DFT results

MgSe in P6_3/m was studied in r2SCAN+rVV10, where its maximum phonon wavenumber equals 359 cm-1, its highest long-wavelength LO phonon frequency ω_LO equals 355 cm-1, its mean phonon frequency equals 189 cm-1, its equivalent Debye temperature for the first phonon frequency moment equals 363 K, its largest phonon DOS gap equals 20 cm-1 and its ZPE equals 35.2 meV/atom.

CsPb(CO3)F in P-6m2 was studied in r²SCAN (remark: has imaginary modes), where its optical dielectric constant equals 3.16, its RI equals 1.78, its linear birefringence equals 0.139, its electronic zero-frequency reflectivity R(0) equals 0.078, its electronic polarizability α_e equals 12.6 Å³ per formula unit and its highest infrared-active longitudinal optical mode frequency equals 1479 cm-1.